Simulation summary

Compound  System  Theory  Remark  Result
an adlayer of CH3 on Al-terminated θ-CuAl2(001)  1.46 nm² cell  RPBE//rev-vdW-DF2  not checked against measurements; at best metastable in rev-vdW-DF2; may be far too high, as forms that rebuild the surface were set aside  coverage-averaged adsorption energy at 10.9/nm², per adsorbate, negative when stable -1.19 eV
5-layer stack of WS2 in AbA CaC AcA BaB AbA stacking  stacking notation starts at the bottom, capitals mark anions  rev-vdW-DF2 with spin-orbit coupling  not checked against measurements  computed electronic band gap 0.97 eV